First-principles data

LuWF6 (Fm-3m) / DFT-HSE06 / theoretical band gap 0.00 eV
Ta7NbMo4 (I4/mmm) / BEEF-vdW / density of states within about 0.4 eV of the Fermi level 0.979 states/eV per atom / energy of mixing from Ta2Mo and Nb2Mo in the P4/mmm structure 4.685 meV/atom